Computed values

Zr-terminated CaZrO₃ (010) (orthorhombic perovskite type) with a Fe (110) overlayer by r2SCAN+rVV10 with HSE06 band edges => electron Schottky barrier 2.04 eV
ScNi₂ on an AlGaN₂ (10-10) substrate by r2SCAN with HSE06 band edges (remark: this method failed its lab check) => electron Schottky barrier 2.10 eV, hole Schottky barrier 2.08 eV